Computed values

HSE06 gives ordered In0.75Al0.25As0.75Sb0.25 (#25) a softest optical mode frequency at q = 0 (negative if unstable) of 53.44 cm^-1.
PBEsol predicts that ZnCd2Ca2Te5 (#160) has a cell volume per atom of 36.0 Å^3/atom.
PET-OMat-S (machine-learned potential) predicts that Cu3AsSe4 (#215) has a cell volume per atom of 22.1 Å^3/atom.
PBEsol+SOC predicts that V3S4Se2 (#156) (in the unit cell of Sn3S4Se2) has a computed band gap Eg of 0.00 eV.
mBEEF predicts that Ba2CaCdC4O12 (Pm) has a cell volume per atom of 13.7 Å^3/atom.
r2SCAN gives TlCdInI2Br4 (C2) a cell volume per atom of 37.3 Å^3/atom.
TM predicts that NbCaO3 (#74) (remark: doubtful: it includes the strain energy of another functional's geometry) has an E_f of -2.89 eV per atom.
r2SCAN gives MoBaPO6 (#149) (remark: not the ground state) a softest optical mode frequency at q = 0 (negative if unstable) of 94.37 cm^-1.
r2SCAN predicts that La2Mg3Ba (#123) has a ρλ figure of merit for c-axis transport of 26.41 10⁻¹⁶ Ω m².
In the lab, unstrained ZrN (Fm-3m) shows an electron–phonon coupling constant of 0.67. In the lab, unstrained ZrN (NaCl type, Fm-3m) shows a resistivity of 13.6 μΩ cm (298 K). In the lab, unstrained ZrN (cubic, Fm-3m) shows a resistivity of 20 μΩ cm (293 K). PBEsol gives cubic ZrN (under biaxial strain of +1.5% in the (111) plane) a basal-plane ρe-ph at room temperature of 12.33 micro-ohm cm, a phonon-limited electrical resistivity ρc at room temperature of 12.05 micro-ohm cm, an electron-phonon coupling strength λ of 0.707 and a mean free path of electrons at room temperature of 5.772 nm.
r2SCAN+D3(BJ) gives YBaF5 (#123) (under biaxial strain of -2.25% in the (001) plane) an ε(0) of 10.3.
PET-OMat-S (machine-learned potential) predicts that Pr2AlNiO6 (R-3) has a cell volume per atom of 11.4 Å^3/atom.
EAM (force field) predicts that Au4Mo (#166) has a cell volume per atom of 17.0 Å^3/atom.
r2SCAN gives ordered Sc0.5In0.25Ga0.25N (#160) a softest optical mode frequency at q = 0 (negative if unstable) of 103.8 cm^-1 and a phonon thermal conductivity κph in the plane normal to c at room temperature of 6.553 W/mK.
Experimentally, Cu2S (chalcocite, P21/c) has a density of 5.7 g/cm³ (given as specific gravity). rVV10 gives Cu2S (C2/m) a ρ of 5.707 g/cm³, a mean nearest-neighbour (NN) spacing of 2.316 Å, an a of 7.221 Å, a lattice constant b of 3.877 Å, an interaxial angle β in the conventional cell of 94.51 degrees and a S-site bond length averaged over the 6 nearest neighbours of 2.432 Å.
vdW-DF predicts that Ir3MnV2 (#123) (remark: doubtful) has a net spin moment of 0.41 μ_B/atom.